{"formula": "La₂Pt₃Ge₅", "sg": "Cmc2₁", "xc": "r²SCAN", "density ρ [g cm⁻³]": 10.39, "energy relative to the most stable decomposition products [meV per atom]": 112, "crystal binding energy relative to isolated atoms [eV atom⁻¹]": 5.25, "total DOS at the Fermi energy [per eV per atom]": 0.28}
{"formula": "PaSnSb", "sg": "P4/nmm", "xc": "r²SCAN+rVV10", "net magnetization [μB/atom]": 0.0}
{"formula": "Cs₂HfTe₃", "sg": "Cmcm", "xc": "HSE", "computed direct band gap [eV]": 1.60}
{"formula": "YAgS₂", "sg": "I4₁md", "xc": "r²SCANh", "enthalpy of formation [eV atom⁻¹]": -1.6}
{"formula": "YAgSn₂Se₄", "sg": "Cmmm", "xc": "r²SCAN", "density ρ [g cm⁻³]": 6.04, "energy relative to the most stable decomposition products [meV per atom]": 51, "crystal binding energy relative to isolated atoms [eV atom⁻¹]": 3.85, "total DOS at the Fermi energy [per eV per atom]": 0.00}
{"formula": "NaH₂F₃", "sg": "P1̄", "xc": "HSE", "computed band gap E_g [eV]": 9.6}
{"formula": "K₄MnOF₄", "sg": "R3m", "xc": "r²SCAN", "enthalpy of formation [eV atom⁻¹]": -2.7}
{"formula": "Er₁₁Au₃", "sg": "Pnma", "xc": "r²SCAN", "density ρ [g cm⁻³]": 10.21, "total DOS at the Fermi energy [per eV per atom]": 0.65}